Computed values

| compound | symmetry | method | shear modulus [GPa] | Young's modulus [GPa] |
|---|---|---|---|---|
| Al4GeO8 | C2/m | r²SCAN | 109 | 276 |